DFT (r2SCAN) predicts that ErPd3Si2 (Imma, #74) has an atomic volume of 16.4 Å3/atom.
DFT (r2SCAN) gives MnCu4O2 (R-3) a theoretical Eg of 0.00 eV.
HSE06+D3 predicts that BiMg2RbTe (Pnma, #62) has a theoretical Eg of 1.46 eV.
DFT (r2SCAN) predicts that a neutral missing oxygen atom (v_O) in MoO33Ta12 (C2, #5) has a ΔM_tot per vacancy of 0.33 μB.
hybrid DFT (HSE06) predicts that HfPtS4 (P-3m1, #164) has a theoretical direct band gap of 2.15 eV and a theoretical Eg (with SOC) of 1.43 eV.
r2SCAN+U predicts that NiO24Ti11 (Pmmm, #47) has a magnetic moment per atom of 0.00 μB/atom.
hybrid DFT (HSE06) predicts that Ga5Lu3O12 garnet has a magnetic moment per atom of 0.00 μB/atom.
DFT (r2SCAN) predicts that the Cd4Pt(110) surface (Im-3m, #229) has a γ_surf of 0.88 J/m2.
r2SCAN+rVV10 predicts that InSe2Tl (C2/c, #15) has a K0 of 25 GPa.
r2SCAN+rVV10 predicts that ClGaHgS2 (Pnnm, #58) has a magnetic moment per atom of 0.00 μB/atom.
r2SCAN+rVV10 gives Cs2NaAs (Cmcm) a magnetic moment per atom of 0.00 μB/atom.
r2SCAN+rVV10 predicts that Hg2In3S12ScSn2 (C2/m, #12) has an atomic volume of 23.4 Å3/atom.
DD-r2SCANH predicts that Al6MgO16Sc4 (C2/m, #12) has a DD-r²SCANH direct–fundamental gap difference Eg,dir − Eg of 0.07 eV.
hybrid DFT (HSE06) predicts that Bi3AsO6 (C2/c) has a theoretical Eg of 3.03 eV.
DFT (r2SCAN) gives Ba3Ca4H12BrCl (P-6) a theoretical Eg of 3.65 eV.
DFT (r2SCAN) gives the GeMgO8V2(110) surface (P-4, #81) (remark: may be polar) a γ_surf of 0.77 J/m2.
DFT (r2SCAN) predicts that ordered Hf0.5Zr0.5O2 (Pmma, #51) has a theoretical Eg of 4.58 eV.
DFT (r2SCAN) predicts that SnVW5 (I4/mmm, #139) has an atomic volume of 16.8 Å3/atom.
DFT (r2SCAN) gives ferroelectric perovskite CdO3Ti (Pna2_1, #33) a magnetic moment per atom of 0.00 μB/atom.
r2SCAN+rVV10 gives sulvanite-type Cu3TaTe4 a weighted surface energy of the Wulff shape of 0.59 J/m2, a flatness of the equilibrium crystal habit of 1, an elongation ratio of the Wulff shape of 1 and a formation energy of a 5 nm nanoparticle of -0.165 eV atom⁻¹.
G0W0 from r2SCAN predicts that olivine-type LiO4ScSi (start: r²SCAN) has a minimum over k of Ec(k) − Ev(k) in r2SCAN-based G0W0 of 8.13 eV and a r2SCAN-based G0W0 direct–fundamental gap difference of 0.00 eV.
DFT (r2SCAN) gives V2MoO8 (Cm) a theoretical Eg of 1.37 eV.
the study of adsorption in BEEF-vdW (on RPBE's structures) gives the Bi6C20In8Pb5SnTeTi8Zr28(001) surface (Cm, #8) (slab: large) a Bayesian error estimate σ for the adsorption energy of hydrogen (BEEF-vdW) of 0.07 eV, a BEEF-vdW ensemble standard deviation of the OH adsorption energy of 0.16 eV and a standard deviation of E_ads(H) − E_ads(OH) over the BEEF-vdW ensemble of 0.12 eV.
DFT (r2SCAN) gives Ag2As2CuKNa2 (C2/m, #12) a magnetic moment per atom of 0.00 μB/atom.
band alignment in G0W0 (on r2SCAN's bands) gives the (-112) surface of GeSbO3(AsO4) (P-1) a G0W0 ionization potential of 10.68 eV and a one-shot GW electron affinity at the most stable facet of 5.27 eV.
DFT (r2SCAN) gives an interstitial hydrogen atom (H_i) in PtSi (P2_12_12_1, #19) an interstitial hydrogen binding energy of -1.43 eV, a relaxation volume of one H interstitial of 6.7 Å^3 and a change in the cell's net magnetic moment due to a single hydrogen interstitial of 0.00 μB.
DFT (r2SCAN) predicts that the Ba2Ge2Ni(40-1) surface (C2/m, #12) (no spin) has a γ_surf of 0.43 J/m2.
hybrid DFT (HSE06) predicts that Be5P6Si3Te2 (I-43m, #217) has a theoretical direct band gap of 1.71 eV, a theoretical Eg (with SOC) of 1.56 eV, a ρ of 3.33 g/cc and a decomposition energy ΔEd (compound minus competing phases) of 30 meV atom⁻¹.
r2SCAN+rVV10 predicts that the ordered Mg4.5Zn1.5As2Te3(11-20) surface (P3m1, #156) has a γ_surf of 0.68 J/m2.
HSE06 with independent particles gives Hf2Se6Zr (P-3m1, #164) (wavelength: 1550) a HSE06 absorption coefficient at 1550 nm of 0 per μm and a HSE06 high-frequency dielectric constant in the independent-particle approximation of 8.89.
hybrid DFT (HSE06) predicts that Cd4O14SbTa3 (R-3m, #166) has a theoretical Eg of 3.60 eV.
DFT (r2SCAN) gives the Au3BaGa4(110) surface (P4/mmm, #123) a work function Φ of 3.70 eV.